First-principles data

* IrCo3 (P-6m2): DFT-PBEsol electronic DOS in a window of about ±0.2 eV centered on the Fermi energy 1.125 states/eV per atom, Fermi-surface average of v$_F$ 2.943 10⁵ m/s, spin polarization near E$_F$ -13.10 %, maximum site-projected spin moment 1.774 Bohr magnetons
* Ta$_2$Be (I4/mcm): revTPSS electronic DOS in a window of about ±0.2 eV centered on the Fermi energy 0.688 states/eV per atom
* HfTi2N3 (P-3m1): DFT-PBE electronic DOS in a window of about ±0.2 eV centered on the Fermi energy 0.349 states/eV per atom
* TaAgCo$_2$ (P4/mmm), on the lattice of TaRuCo2: DFT-r2SCAN (remark: doubtful) electronic DOS in a window of about ±0.2 eV centered on the Fermi energy 0.270 states/eV per atom
* Pt$_2$GeSi (P2$_1$/m), +1% biaxial strain in the (010) plane: RPBE electronic DOS in a window of about ±0.2 eV centered on the Fermi energy 0.269 states/eV per atom
* TaSiCSn (Pmm2), at 5 GPa: DFT-PBEsol electronic DOS in a window of about ±0.2 eV centered on the Fermi energy 0.493 states/eV per atom
* ZrHfC$_2$ (R$\bar{3}$m): r2SCAN+SOC electronic DOS in a window of about ±0.2 eV centered on the Fermi energy 0.126 states/eV per atom
* AgTl$_4$ (Im$\bar{3}$m), at 2 GPa: DFT-PBEsol (remark: doubtful) electronic DOS in a window of about ±0.2 eV centered on the Fermi energy 0.435 states/eV per atom
* LaNi2 (P6/mmm): DFT (LDA) electronic DOS in a window of about ±0.2 eV centered on the Fermi energy 1.100 states/eV per atom, Fermi-surface average of v$_F$ 2.194 10⁵ m/s
* WMo$_5$ (P4/mmm), -0.8% uniaxial strain along [001]: DFT (LDA) electronic DOS in a window of about ±0.2 eV centered on the Fermi energy 0.564 states/eV per atom, E(ε) − E(0) 1.302 meV per atom, uniaxial stress σ (positive in tension) -3.458 GPa
* CaCuP (P6$_3$/mmc), +1.5% uniaxial strain along [0001]: DFT (LDA) electronic DOS in a window of about ±0.2 eV centered on the Fermi energy 0.175 states/eV per atom
* SrCaW$_2$S$_6$ (P4/mmm): AM05 (remark: doubtful) electronic DOS in a window of about ±0.2 eV centered on the Fermi energy 0.319 states/eV per atom
* HfMoN$_2$ (P$\bar{6}$m2): RPBE electronic DOS in a window of about ±0.2 eV centered on the Fermi energy 0.632 states/eV per atom, Fermi-surface average of v$_F$ 2.648 10⁵ m/s
* TaW$_2$Mo (P2/m): DFT-PBE electronic DOS in a window of about ±0.2 eV centered on the Fermi energy 0.381 states/eV per atom, Fermi-surface average of v$_F$ 7.504 10⁵ m/s
* WC (P6$_3$mc), on the lattice of WN: DFT-r2SCAN (remark: doubtful) electronic DOS in a window of about ±0.2 eV centered on the Fermi energy 0.207 states/eV per atom
* SnMoSe$_4$ (P$\bar{6}$m2), +2.25% biaxial strain in the (0001) plane: LDA (VWN) electronic DOS in a window of about ±0.2 eV centered on the Fermi energy 0.313 states/eV per atom
* 1T-CrS$_2$, -2.4% uniaxial strain along [1-100]: DFT (LDA) electronic DOS in a window of about ±0.2 eV centered on the Fermi energy 0.711 states/eV per atom, Fermi-surface average of v$_F$ 2.547 10⁵ m/s, spin polarization near E$_F$ 79.98 %, maximum site-projected spin moment 2.124 Bohr magnetons
* bcc Cu, at 9 GPa: DFT-PBEsol electronic DOS in a window of about ±0.2 eV centered on the Fermi energy 0.297 states/eV per atom, Fermi-surface average of v$_F$ 10.97 10⁵ m/s, ΔH relative to the hexagonal close-packed structure 31.46 meV per atom
* TaCuBr$_2$F (P2/m), on the lattice of VCuBr2F: DFT-PBEsol (remark: doubtful: a missing or small moment may come from starting with too little spin, or none) electronic DOS in a window of about ±0.2 eV centered on the Fermi energy 0.885 states/eV per atom
* SrGa$_2$ (P6/mmm), on the lattice of CaGa2: DFT-PBEsol (remark: doubtful) electronic DOS in a window of about ±0.2 eV centered on the Fermi energy 0.503 states/eV per atom, Fermi-surface average of v$_F$ 6.126 10⁵ m/s
* AgAuSSe (R3m): DFT-PBE electronic DOS in a window of about ±0.2 eV centered on the Fermi energy 0.826 states/eV per atom, Fermi-surface average of v$_F$ 4.541 10⁵ m/s
* PbGeAs$_2$ (R3m): rev-vdW-DF2 electronic DOS in a window of about ±0.2 eV centered on the Fermi energy 0.189 states/eV per atom, Fermi-surface average of v$_F$ 3.668 10⁵ m/s
* W$_3$Mo$_2$ (Fmmm), -3% biaxial strain in the (001) plane: DFT-PBE electronic DOS in a window of about ±0.2 eV centered on the Fermi energy 0.532 states/eV per atom, mean in-plane stress (negative in compression) -17.71 GPa
* ZrBrCl (P4/nmm), on the lattice of TiBrCl: DFT (LDA) electronic DOS in a window of about ±0.2 eV centered on the Fermi energy 1.183 states/eV per atom